Task: estimate the r2SCAN-D4/SMD//B3LYP-D4 result for the aqueous-phase Si-H cleavage reaction between NH3 and the SiH(SiH3)2-H cluster representing silicon (direct reaction in 1 M etchant without forming an adduct, 3 extra explicit solvent waters) (remark: this method missed its lab check; rough, as its top isn't a saddle).
Answer: ΔG‡(25 °C, largest rise from reactants or any earlier minimum) 154.6 kJ mol⁻¹ and lg(k/s⁻¹) per bond from Eyring theory at 25 °C and c(etchant) = 1 mol/L -14.3

Task: estimate the LC-ωPBE-D3(BJ)/SMD//B3LYP-D4 result for the cleavage of the Si–Sn bond by HF in water for the SiH2(OH)-SnH3 cluster model of SiGeSn (associative pathway, 3 additional explicit waters, etchant concentration 1 mol/L) (remark: this method missed its lab check).
Answer: ΔG‡(25 °C, largest rise from reactants or any earlier minimum) 57.1 kJ mol⁻¹ and lg(k/s⁻¹) per bond from Eyring theory at 25 °C and c(etchant) = 1 mol/L 2.8

Task: estimate the LC-ωPBE-D3(BJ)/SMD//B3LYP-D4 result for the aqueous cleavage of the Si-C bond of Si(CH2SiH3)(OH)2-CH2SiH3 (a cluster model of SiC or SiCO) by OH⁻ (3 further explicit waters, etchant at 1 mol/L, associative path) (remark: this method missed its lab check).
Answer: ΔG‡(25 °C, largest rise from reactants or any earlier minimum) 127.3 kJ mol⁻¹ and lg(k/s⁻¹) per bond from Eyring theory at 25 °C and c(etchant) = 1 mol/L -9.5

Q: What does DLPNO-CCSD(T)/CBS//B3LYP-D4 plus ωB97M-V/SMD solvation give for the aqueous cleavage of the Si-C bond of SiF3-CH3 (a cluster model of a low-k organosilicate) by OH⁻ (no further explicit waters, etchant at 1 mol/L, associative path) (remark: this method missed its lab check; with so few waters the separated reactants lie too high, so the etchant seems too reactive)?
A: The ΔG‡(25 °C, largest rise from reactants or any earlier minimum) is 153.4 kJ mol⁻¹ and the lg(k/s⁻¹) per bond from Eyring theory at 25 °C and c(etchant) = 1 mol/L is -14.1.